Crystal & Space group & Case & Functional & Remark & Result & measured \\
\hline
IrNiLa₂O₆ & #2 & - & r2SCAN+U & - & magnitude of the Ir spin magnetic moment with spin-orbit coupling 0.15 μB & - \\
NbLi₂O₃ & #2 & - & DFT-r2SCAN & - & bulk modulus B 129 GPa & - \\
Ti2VCo & P4/mmm & - & r2SCAN + spin-orbit coupling & - & magneto-crystalline anisotropy energy density K_MCA -0.0025 MJ/m³; magnetocrystalline anisotropy energy -0.0004 meV per magnetic atom & - \\
Be₂KB₃O₇ & #15 & at 600 K & DFT-r2SCAN & - & κph 2.8 W/mK; isotopically pure lattice thermal conductivity 2.9 W/mK; lattice thermal conductivity including grain-boundary scattering (100 nm grains) 2.6 W/mK; lattice thermal diffusivity (D_lat) 0.90 mm²/s; heat-capacity-weighted mean anharmonic linewidth relative to frequency (%) 3.3 & - \\
WO₃ (tungsten(VI) oxide) & #14 & interstitial Co & r2SCAN with HSE06 band edges & further charges may be stable & acceptor level (0/1-) below Ec 0.28 eV & - \\
ZnCu₄Ni₃ & #12 & - & r2SCAN + spin-orbit coupling & - & magneto-crystalline anisotropy energy density K_MCA 0.10 MJ/m³; magnetocrystalline anisotropy energy 0.019 meV per magnetic atom & - \\
ZrTe₅ (zirconium pentatelluride) & #8 & - & r2SCAN + spin-orbit coupling & The undoped crystal's own electrons and holes change the coefficient by 10 μV/K or more up to 10¹⁸ per cm³ at 300 K, up to 10¹⁹ at 600 K and up to 10²⁰ at 900 K, and the second set's often at heavier doping and lower temperature too. Those values hang on the gap, and on giving electrons and holes the same relaxation time. r2SCAN usually makes a gap too narrow. HSE06 gives these bands a gap of 0.29 eV & Seebeck coefficient at zero doping and 600 K with 1/τ(E) ∝ DOS(E) 28 μV/K & - \\
Nb₂CuSe₄S₂ & #12 & - & r2SCAN+rVV10 & - & principal component of the electric field gradient at the copper site -0.60 ×10²¹ V/m²; ηQ(Cu) 0.19; Cu quadrupolar coupling constant CQ (absolute value) 3.19 MHz; highest pure quadrupole resonance frequency of copper 1.61 MHz; principal component of the electric field gradient at the niobium site 5.31 ×10²¹ V/m²; ηQ(Nb) 0.54 & - \\
vysotskite (palladium sulfide) & - & - & GW (G0W0@HSE06) & - & computed minimum vertical gap between the valence and conduction bands 1.06 eV; computed band-gap energy (incl. SOC) 0.86 eV; computed direct band gap with SOC 0.99 eV & band gap 1.6 eV, band gap 1.6 eV (approximate, n-type) \\
MgPt2Zn2Ga2 & R-3m & - & DFT-r2SCAN & - & principal component of the electric field gradient at the platinum site 11.0 ×10²¹ V/m²; ηQ(Pt) 0.00 & - \\
Sn₂InAu & #63 & 197Au Mössbauer spectrum & DFT-r2SCAN & - & ΔEQ(Au) 0.34 mm/s; principal component of the electric field gradient at the gold site 3.22 ×10²¹ V/m²; ηQ(Au) 0.02 & - \\
Ag2Hg7P8I6 & C2/m & - & r2SCAN+rVV10 shifted to the HSE06 gap & - & α_direct at λ = 589 nm 8.2 per μm & - \\
YAuSb & P3m1 & 197Au Mössbauer spectrum & r2SCAN+rVV10 & - & ΔEQ(Au) 1.17 mm/s; principal component of the electric field gradient at the gold site 11.1 ×10²¹ V/m²; ηQ(Au) 0.00 & - \\
Mo4Ni2C & Fd-3m & - & DFT-r2SCAN & - & lowest volume plasmon energy Ep 23.04 eV & - \\
Zn₄Ir₂Ni & #139 & - & DFT-r2SCAN & - & principal component of the electric field gradient at the iridium site -13.0 ×10²¹ V/m²; ηQ(Ir) 0.80 & - \\
VAu & C2/m & - & r2SCAN + spin-orbit coupling & - & orbital magnetic moment of vanadium with spins along [1 0 −0.28] -0.011 μB; orbital magnetic moment of gold with spins along [1 0 −0.28] 0.001 μB; orbital magnetic moment of vanadium with spins along [1 0 0.83] 0.001 μB; orbital magnetic moment of gold with spins along [1 0 0.83] 0.002 μB & - \\